ordered Co2FeAl0.5Ga0.5 in Pmmn, superlattice period 2 + 2; DFT-r2SCAN; heat of formation -0.3 eV per atom
AlAs in P42/mnm; HSE06+BSE; median optical transition energy E_med 4.251 eV
ordered Ba0.5Sr0.5AuP in I-4m2, superlattice period 1 + 1; DFT-HSE06; density of states N(E) averaged over approximately E_F ± 0.4 eV 0.134 states/eV per atom
hafnium titanium nitride (HfTiN) in P2/m; DFT (LDA) (remark: doubtful: it includes the strain energy of another functional's geometry); heat of formation -1.5 eV per atom
ordered Ca3Sn0.5Ge0.5O in P4/mmm, superlattice period 1 + 1; DFT-PBEsol; heat of formation -1.7 eV per atom
Zn2SeS in P4/mmm, 1 + 1 superlattice; PET-OMAD-S (machine-learned potential); volume per atom 17 Å^3/atom
ordered Sn0.5Si0.5O2 in I4_1/a; DD-RSH-CAM; strong-absorption edge at α = 10 × 10⁴ cm⁻¹ 6.242 eV; reflectivity R(λ = 589 nm) 8.550 %; n at 589 nm 1.827; imaginary part of the refractive index at 589 nm 0.000; n at 193 nm 2.104; imaginary part of the refractive index at 193 nm 0.174
Y2H2ClI3 in P3m1; rVV10; volume per atom 25 Å^3/atom
TaPdPtNi intermetallic in P4/nmm, superlattice period 1 + 1; SevenNet-0 (machine-learned potential); heat of formation -0.5 eV per atom
lithium samarium telluride (LiSmTe2) in R-3m; r2SCAN+SOC; net magnetic moment μ 1.3 Bohr magnetons per atom
NbVRu4Zn2 in P4/mmm, 1 + 1 superlattice; MS-PBEl; density of states N(E) averaged over approximately E_F ± 0.4 eV 0.615 states/eV per atom
BaCa2Zn2Cd2 intermetallic in R-3m; DFT-HSE06; calculated band gap E_g 0.0 eV
Mn2FeCo intermetallic in C2/m, superlattice period 2 + 2; MACE-MPA-0 (machine-learned potential); volume per atom 11 Å^3/atom
Zr4Mn3Rh in P4/mmm; PET-OMat-S (machine-learned potential); volume per atom 17 Å^3/atom
HfNbSi2C4 in Pm, 1 + 1 superlattice; DFT-HSE06; calculated band gap E_g 0.0 eV
potassium europium oxide (KEuO2) in R-3m; DFT-PBEsol; net magnetic moment μ 1.5 Bohr magnetons per atom
scandium aluminum telluride (ScAlTe2) in P-3m1, superlattice period 4 + 4; DFT-PBEsol; heat of formation -0.7 eV per atom
K2CAs2 in C2/m; DFT-HSE06 (remark: doubtful); conduction-band effective mass 1.10 mₑ
MnP-type iridium monosilicide in Pnma; PET-OMat-S (machine-learned potential); heat of formation -0.7 eV per atom [lab value: formation enthalpy = -134 kJ/mol (298 K)]
magnesium cadmium scandium nitride (MgCdScN) in P2/c, superlattice period 2 + 2; DFT-r2SCAN; heat of formation -0.1 eV per atom
MgCoNiIn intermetallic in F-43m; DFT-r2SCAN; density of states N(E) averaged over approximately E_F ± 0.4 eV 0.511 states/eV per atom; spin polarisation in the vicinity of the Fermi level -20.39 %; maximum atom-resolved spin moment 1.459 μ_B
ScCoB2 in Amm2; MACE-MPA-0 (machine-learned potential); volume per atom 12 Å^3/atom
dichromium carbide in I4/mcm; r2SCAN+rVV10; heat of formation 0.2 eV per atom
Ba2Ir3Pt intermetallic in R-3m; SOGGA; heat of formation -0.2 eV per atom